{"compound": "clean β-Si3N4(0001) slab", "system": "surface Si atom (bonded to 3 N, and to N of the adsorbate; 0.4 Å below the adsorbate-free surface's top heavy atom) beside intact adsorbed NF3, coverage 0.67 per nm²", "method": "r2SCAN+rVV10", "remark": "the surface is metastable, as it has a lower form; at best metastable, as a reacted form is lower", "shortest bond length Si-N [Å]": 1.60, "longest bond length Si-N [Å]": 1.76, "bond length Si-N (to the adsorbate) [Å]": 2.16}